Calculated properties

At the DFT-PBEsol level, tetragonal CaRuP (space group P4/nmm, tetragonal) shows a density of states within about 0.2 eV of the Fermi level of 0.667 states/eV per atom, a shear modulus (Hill average) of 47.66 GPa, a Young's modulus (Hill average) of 112.5 GPa, an elastic constant C11 of 209.3 GPa, an elastic constant C12 of 74.57 GPa and an elastic constant C13 of 42.10 GPa.
At the HSEsol level, hexagonal MoCo₅ (101̄0) (space group P6̄2m, hexagonal) (film thickness 7.5 Å) shows a density of states within about 0.2 eV of the Fermi level of 0.281 states/eV per atom, a spin polarisation near the Fermi level of 14.43 % and a largest spin moment on one atom of 2.104 μB.
According to DFT-PBEsol, hexagonal MgIrGe (101̄0) (space group P6̄2m, hexagonal) (film thickness 17.1 Å) has a density of states within about 0.2 eV of the Fermi level of 0.448 states/eV per atom.
At the GAM level, tetragonal Hf₅RuRh₄ (110) (space group P4/mmm, tetragonal) (film thickness 9.3 Å) shows a density of states within about 0.2 eV of the Fermi level of 0.658 states/eV per atom.
At the DFT-HSE06 level, orthorhombic Mo₃CoNi₂Si₃ (100) (space group Imm2, orthorhombic) (film thickness 3.7 Å) shows a density of states within about 0.2 eV of the Fermi level of 0.334 states/eV per atom.
According to HISS+SOC, hexagonal BaPdP (space group P6₃/mmc, hexagonal) has a density of states within about 0.2 eV of the Fermi level of 0.251 states/eV per atom.
At the DFT-HSE06 level, the (11-20) surface of CoNi5 (space group P-6m2) (4.9 Å film) (remark: doubtful: the run may have ended in a false, metastable or unconverged electronic or spin state) shows a density of states within about 0.2 eV of the Fermi level of 0.245 states/eV per atom, a spin polarisation near the Fermi level of -0.19 % and a largest spin moment on one atom of 2.173 μB.
At the DFT-HSE06 level, Ba2PtPdGa6 (space group R-3m) shows a density of states within about 0.2 eV of the Fermi level of 0.181 states/eV per atom.
At the DFT-HSE06 level, a (110) film of YAg2In (about 10 Å thick, with Cd for the outermost Ag) shows a density of states within about 0.2 eV of the Fermi level of 0.316 states/eV per atom.
At the DFT-HSE06 level, tetragonal FeSi₂ (001) (space group P4/mmm, tetragonal) (film thickness 20.4 Å) shows a density of states within about 0.2 eV of the Fermi level of 0.224 states/eV per atom.
According to r2SCAN+rVV10, cubic VMo (space group Pm3̄m, cubic) has a density of states within about 0.2 eV of the Fermi level of 0.681 states/eV per atom and a mean Fermi velocity of 6.656 10⁵ m/s.
According to HSE12, hexagonal LaAg₂Sn (101̄0) (space group P6₃/mmc, hexagonal) (film thickness 12.4 Å) has a density of states within about 0.2 eV of the Fermi level of 0.457 states/eV per atom.
According to rMGGAC, a 2D sheet of monoclinic HfTaSe₂Te₂ (space group P2/m, monoclinic) (number of layers: 3) has a density of states within about 0.2 eV of the Fermi level of 0.425 states/eV per atom.
At the DFT (LDA) level, rhombohedral YNi₄GaAl₂ (101̄0) (space group R3̄m, rhombohedral) (film thickness 5.8 Å) shows a density of states within about 0.2 eV of the Fermi level of 0.644 states/eV per atom.
According to DFT-HSE06, the (110) surface of Ta3NbMo2 (space group P4/mmm) (4.5 Å film) has a density of states within about 0.2 eV of the Fermi level of 0.919 states/eV per atom.
According to r2SCAN+SOC, orthorhombic IrRh (010) (space group Pmmn, orthorhombic) (film thickness 11.4 Å) has a density of states within about 0.2 eV of the Fermi level of 1.127 states/eV per atom.
According to optPBE-vdW, tetragonal Ba₂NbO₄ (001) (space group I4/mmm, tetragonal) (film thickness 6.6 Å) has a density of states within about 0.2 eV of the Fermi level of 0.504 states/eV per atom.
According to DFT-r2SCAN, trigonal Nb₃VGa₂C₂ (112̄0) (space group P3m1, trigonal) (film thickness 4.6 Å) has a density of states within about 0.2 eV of the Fermi level of 0.495 states/eV per atom.
At the GAM level, the (110) surface of PdAgZnIn (space group F-43m) (6.8 Å film) shows a density of states within about 0.2 eV of the Fermi level of 0.440 states/eV per atom.
At the TM level, trigonal ZrNb₃Al₂C₂ (112̄0) (space group P3m1, trigonal) (film thickness 7.8 Å) shows a density of states within about 0.2 eV of the Fermi level of 0.595 states/eV per atom.
According to DFT-HSE06, the (100) surface of Sc4AsTe3 (space group I4/mmm) (8.5 Å film) (remark: doubtful) has a density of states within about 0.2 eV of the Fermi level of 0.484 states/eV per atom.
At the DFT-HSE06 level, the (101) surface of Nb4AlB (space group P4/mcc) (5.8 Å film) shows a density of states within about 0.2 eV of the Fermi level of 0.616 states/eV per atom.
According to DFT-HSE06, tetragonal Ti₅MoZn₄ (110) (space group P4/mmm, tetragonal) (film thickness 8.9 Å) has a density of states within about 0.2 eV of the Fermi level of 0.693 states/eV per atom.
At the OFR2 level, trigonal Sc₂Ir₃Ga (101̄0) (space group P3̄m1, trigonal) (film thickness 11.5 Å) shows a density of states within about 0.2 eV of the Fermi level of 0.496 states/eV per atom.